{"compound": "beta-SiC", "system": "defect pair of a silicon-site vacancy and a boron dopant on a silicon site, 3C polytype, charge -1, spin 1, about Cs symmetry, nucleus: C with 1 B at 1.79 Å and 3 Si at 1.88 Å, 6.25 Å from the atom with the most spin", "method": "r2SCAN on HSE06 geometries", "remark": "the ground state is unsure; may be spin-contaminated; in a test radical the isotropic part was over 25% off the all-electron value", "isotropic ¹³C hyperfine coupling constant [MHz]": -17.2, "dipolar part of the ¹³C hyperfine interaction, (A∥ − A_iso)/2 [MHz]": -1.40}